Computed values

V8Pt13O42 in C2/m, #12 was studied in r²SCAN+U, where its mean atomic volume equals 10.9 Å³ per atom.

InZn in R-3m, #166 was studied in r²SCAN+rVV10, from the Fermi surface, where its average Drude plasma frequency equals 9.98 eV.

ZnCuS2 in R3m, #160 was studied in r2SCAN, where its width of the transparency window above the lowest plasmon equals 0.00 eV, its spectral width of the hyperbolic region equals 0.68 eV, its C*ab equals 9, its L* equals 49, its a* (redness/greenness) equals -1 and its yellowness (b*) equals -9.

Within r2SCAN, PtN2 in Pa-3 is found to have a lattice thermal conductivity along the a axis at 300 K from the Boltzmann transport equation with r2SCAN of 275.94 W/(m K), a lattice thermal conductivity along the b axis at 300 K (BTE, r2SCAN) of 275.94 W/(m K), a lattice thermal conductivity κL in the c direction at 300 K from the phonon BTE with the r2SCAN functional of 275.94 W/(m K), a Λ50 at 300 K (phonon BTE, r2SCAN) of 629.0 nm, a mean κ_lat at 300 K with no phonon–isotope scattering (r2SCAN phonon BTE) of 300.54 W/(m K) and a four-phonon contribution to the total scattering rate of heat-carrying phonons at 300 K (BTE, r2SCAN) of 2.2 %.

Mo2Rh3PdO12 in Cmm2, #35 was studied in r²SCAN+U, where its B0 equals 255 GPa.

Within r2SCAN, Ti10O13N3 in Cm, #8 is found to have a width of the transparency window above the lowest plasmon of 0.00 eV, a spectral width of the hyperbolic region of 0.44 eV, a C*ab of 19, a L* of 40, an a* (redness/greenness) of 17 and a yellowness (b*) of -7.

HgMgSi2As4 in I-4, #82 was studied in r2SCAN, where its B0 equals 67 GPa.

Within HSE06, Na3Cu3SeS2 in Pmmn is found to have a calculated lowest direct bandgap of 1.51 eV and a calculated Eg^SOC of 1.49 eV.

HgCaO2 in R-3m, #166 was studied in r²SCAN0, where its E_form equals -1.89 eV/atom.

Within r²SCAN+rVV10, SnLu2O in P4/nmm, #129 is found to have a shear modulus G of 52 GPa and a Young's modulus of 132 GPa.

Within r2SCAN, an AlIrNb6(210) slab in Pm-3, #200 is found to have an E_vac − EF of 4.12 eV.

LiZr2Rh2CuPbSn in R3m was studied in r²SCAN+rVV10, where its mass density equals 9.65 g/cm3, its E_hull (compound itself excluded from the hull) equals 49 meV/atom and its cohesive energy (E_coh) equals 5.08 eV/atom.

Ga5As5H5IBr4 in Cm, #8 (gap: HSE06, wavelength: 589, thickness: 500) was studied in r²SCAN with spin-orbit coupling, by independent particles and with the shift to HSE06's gap, where absorption reaches 1 per μm (remark: 0.35 eV above the gap), where its E(α = 1 μm⁻¹) with SOC equals 1.83 eV.

VCuAgO4 in Pnma, #62 was studied in r²SCAN+U, where its mass density equals 5.68 g/cm3 and its E_hull (compound itself excluded from the hull) equals 8 meV/atom.

TlI-type AgCl was studied in HSE06, where its calculated VBM–CBM gap equals 1.86 eV. When AgCl (Fm-3m) is measured, the band gap is 3.2 eV (indirect).

Within r2SCAN, the (301) surface of ThFe4Sb12 in Im-3 (no spin) (remark: may be polar) is found to have a surface energy per unit area of 1.08 J m⁻².